Computed values

gaseous ZnMe(SiCl3), name: methyl(trichlorosilyl)zinc | r2SCAN-D4//ωB97X-D3(BJ) (remark: not checked against measurements) | vertical ionization energy 9.12 eV | adiabatic ionization energy 8.65 eV | adiabatic electron affinity 0.78 eV | anion vertical detachment energy 1.73 eV
amorphous ternary oxide containing gallium and zinc in a mole ratio of 1 to 1, Ga atom (neighbours O at 1.83, 1.86, 1.88 and 1.92 Å; nearest metal Ga at 2.75 Å; 1.89 Å from the defect) at an O vacancy (charge +1; the missing O was bonded to 2 Ga and 1 Zn; nearest metals Ga at 1.7 Å, Ga at 1.9 Å, Zn at 2.6 Å, Zn at 2.8 Å and Ga at 3.3 Å) | r2SCAN (remark: a learned potential made the glass; it may ionize in a larger cell; this form is never the stable one in HSE06) | net s spin on the atom (in its PAW sphere) 0.012 electrons | net p spin on the atom (in its PAW sphere) 0.009 electrons | net d spin on the atom (in its PAW sphere) 0.006 electrons
the aqueous cleavage of the Hf-N bond of Hf(OH)3-NH2 (a cluster model of the oxidised surface of a nitride of Hf) by HF2⁻, 3 further explicit waters, etchant at 1 mol/L, a path on which the metal first binds the new group | PBE0-D3(BJ)/SMD//B3LYP-D4 (remark: this method missed its lab check; includes the metal's uptake of water; the metal may hold too few waters) | Gibbs energy of the reactant complex relative to the separated reactants (25 °C) -103.9 kJ/mol | Gibbs energy of the first transition state relative to the separated reactants (Hf-F forms, 25 °C) -66.8 kJ/mol | Gibbs energy of the first intermediate relative to the separated reactants (with the bond whole and a new group other than water on the metal, 25 °C) -140.9 kJ/mol | Gibbs energy of the second transition state relative to the separated reactants (Hf-F forms, 25 °C) -100.2 kJ/mol | Gibbs energy of the second intermediate relative to the separated reactants (with the bond whole and a new group other than water on the metal, 25 °C) -170.7 kJ/mol | Gibbs energy of the third transition state relative to the separated reactants (Hf-N breaks, 25 °C) -119.9 kJ/mol
monoclinic Ga$_2$O$_3$, As atom occupying an O lattice site, charge state +1, on the threefold O site next to two tetrahedrally coordinated Ga atoms | HSE06 (partly with r2SCAN force constants) + T-matrix (remark: not checked against measurements; the defect's scattering is probably a little low; a weak resonance can come from the cell's size) | resonant phonon-scattering frequency 2.0 THz
α-Si$_3$N$_4$ (P31c), interstitial Fe atom | r2SCAN | distance from the Fe atom to its nearest neighbour, N (charge +2) 2.24 Å | distance from the Fe atom to its nearest neighbour, N (charge +1) 2.30 Å | distance from the Fe atom to its nearest neighbour, N (charge 0) 2.11 Å | distance from the Fe atom to its nearest neighbour, N (charge -2) 2.01 Å | distance from the Fe atom to its nearest neighbour, N (charge -3) 2.18 Å | distance from the Fe atom to its nearest neighbour, Si (charge -4) 2.12 Å
bare Ru(0001) versus 4H-SiC(0001), with one OH on each top Si atom, initial uptake of bis(ethylcyclopentadienyl)ruthenium with no inhibitor, precursor partial pressure 10 Pa | transition-state theory on optB88-vdW//r2SCAN+rVV10 (no better than guessing on published processes) (remark: r2SCAN+rVV10 missed its lab check on sticking probabilities; first steps on ideal surfaces, not a film's selectivity; this approach missed its lab check on selectivity; uptake on Ru(0001) may be too high; uptake on hydroxylated SiC may be too high) | log10 of the uptake rate on Ru(0001) over that on hydroxylated SiC (150 °C) 26.8 | log10 of the uptake rate on Ru(0001) over that on hydroxylated SiC (250 °C) 22.9 | log10 of the uptake rate on Ru(0001) over that on hydroxylated SiC (350 °C) 20.2
HfCl$_4$ adsorbed on the α-quartz SiO$_2$(0001) surface bearing 9.7 F atoms per nm², 0.70 intact molecules per nm² | ωB97M-V//r2SCAN+rVV10 (remark: not checked against measurements) | adsorption energy (negative if bound) -0.47 eV
amorphous InGaZnO$_4$, In atom (bonded to 6 O; 3.96 Å from the defect) at an O vacancy holding two H (charge +2; as one H on metal and a hydroxyl; the missing O was bonded to 1 In, 1 Ga and 1 Zn; nearest metals Zn at 1.9 Å, Ga at 2.0 Å, In at 2.5 Å, Ga at 2.7 Å and Ga at 3.1 Å) | LAK on r2SCAN geometries (remark: such values missed their lab check, which had only other elements; a learned potential made the glass) | quadrupole coupling C_Q of ¹¹⁵In -97 MHz
4H hexagonal Ag, monocrystalline with (10$\bar{1}$1) top facet, current flow along [$\bar{1}$2$\bar{1}$0], zero surface specularity | r2SCAN + a Boltzmann size-effect model (remark: not checked against measurements) | square-wire resistivity at 295 K (5 nm wide) 13.5 μΩ cm | square-wire resistivity at 295 K (10 nm wide) 8.08 μΩ cm | square-wire resistivity at 295 K (20 nm wide) 5.23 μΩ cm
gaseous CF3CCF2 | ωB97M-V//ωB97X-D3(BJ) (remark: not checked against measurements) | adiabatic electron affinity 3.06 eV
gas-phase reaction W(NtBu)2H(NMe2) → W(NtBu)2 + HNMe2 | ωB97M-V//PBE0-D3(BJ) (remark: not checked against measurements; spin-contaminated) | reaction enthalpy at 298 K 328.3 kJ/mol | Gibbs energy of reaction at 298 K and 1 bar 279 kJ/mol | Gibbs energy of reaction at 500 K and 1 bar 243 kJ/mol | Gibbs energy of reaction at 700 K and 1 bar 209 kJ/mol
CpH adsorbed on Ru(0001), with a quarter layer of O in hcp hollows (2×2), 0.99 intact molecules per nm² | r2SCAN+rVV10 (remark: a bond of the surface opens) | shortest bond from adsorbate C to surface Ru 2.17 Å | shortest bond from adsorbate C to surface O 1.44 Å | largest change in C-C bond length on adsorption 0.180 Å | largest change in C-H bond length on adsorption 0.014 Å